{"formula": "Fe4SnSe9", "sg": "P-1", "xc": "r²SCAN+rVV10", "magnetization M [μB/atom]": 0.0}
{"formula": "W2Re", "sg": "C2/m", "xc": "r2SCAN", "compression modulus [GPa]": 336}
{"formula": "Al2O3", "sg": "C2/c", "case": "(10-1) surface", "xc": "r2SCAN", "γ_surf [J/m²]": 1.6, "measured": "Al2O3 (phase not stated): mean surface energy = 0.905 J/m² (face)"}
{"formula": "PtHg2", "sg": "P-62m", "case": "(11-21) surface plane, slab: large", "xc": "learned potential, on a structure that it relaxed and DFT didn't", "E_ads(O) from an ML potential on its own relaxed geometry without DFT relaxation [eV]": 1.66, "OH adsorption energy from a machine learning potential (structure relaxed with that potential, not DFT) [eV]": 0.66, "machine-learning force field (MLFF) ΔE_ads(O) − ΔE_ads(OH) after MLFF relaxation with no DFT refinement [eV]": 1.00}
{"formula": "Be13Se15", "sg": "Pmmn", "xc": "HSE06", "theoretical energy band gap [eV]": 0.8}
{"formula": "Hf5NiSb3", "sg": "P6_3/mcm", "xc": "r2SCAN", "formation energy [eV atom⁻¹]": -0.6}
{"formula": "NiCuAl3", "sg": "P-3m1", "case": "(10-12) surface plane", "xc": "the study of adsorption in HSE06+D4 (starting from r²SCAN's structures)", "ΔE_H* (HSE06+D4) [eV]": -0.31}
{"formula": "MgV2Si21O48", "sg": "C2", "xc": "HSE06", "theoretical energy band gap [eV]": 3.9}